Zn7SeSTe5 (Cm)
functional: r2SCAN
m_h* (harmonic average over directions): 0.253 m_e

Cd2ZnSeTe2 (Imm2)
functional: LDA
m_h* (harmonic average over directions): 0.128 m_e
modulus of rigidity (Hill average): 18.14 GPa
VRH-averaged elastic modulus E: 48.80 GPa
Hill-averaged Poisson ratio: 0.345
aggregate compressional wave velocity V_P: 3.579 km s⁻¹

GeSiO4 (P63), P = 3 GPa
functional: PBEsol
m_h* (harmonic average over directions): 2.012 m_e

ZrTiSn2S8, 2D slab, in-plane strain: +1.5%, biaxial
functional: PBE
m_h* (harmonic average over directions): 0.713 m_e
E_strain: 4.111 meV per atom
average in-plane stress (tensile positive): 1.095 N/m

HfZrO4 (P-4m2), under +3.38% shear between [110] and [001]
functional: GLLB-SC
remark: doubtful
m_h* (harmonic average over directions): 1.784 m_e

anatase-type ZrO2
functional: LDA
remark: doubtful
m_h* (harmonic average over directions): 1.177 m_e

W2MoO9 (Cmmm), +1% biaxial strain parallel to (010)
functional: PBEsol
remark: doubtful: the gap is so narrow that the bands may be inverted
m_h* (harmonic average over directions): 1.910 m_e

perovskite MgGeO3 (Pnma), -0.5% biaxial strain parallel to (001)
functional: LDA
remark: doubtful
m_h* (harmonic average over directions): 1.581 m_e

Ga3AlIn2N6 (P31m), +1.5% uniaxial strain along [1-100]
functional: PW91
m_h* (harmonic average over directions): 0.379 m_e

SnGeTiSiO8 (I-4m2), P = 10 GPa
functional: revTPSS
m_h* (harmonic average over directions): 5.999 m_e

cotunnite (PbCl2) (Pnma)
functional: GLLB-SC
m_h* (harmonic average over directions): 1.733 m_e

HgCd3S4 (Pm), P = 4.5 GPa
functional: PBEsol
m_h* (harmonic average over directions): 0.240 m_e

SnSiO4 (C2)
functional: GLLB-SC
remark: doubtful
m_h* (harmonic average over directions): 8.857 m_e

GaAlO3 (Cm)
functional: LDA
m_h* (harmonic average over directions): 3.639 m_e

AlTaO4 (C2/m)
functional: r2SCAN
m_h* (harmonic average over directions): 2.665 m_e

Ga3ScO6 (Cm), -3.6% (001) biaxial strain, out-of-plane dimension fixed
functional: PBEsol
remark: doubtful
m_h* (harmonic average over directions): 3.140 m_e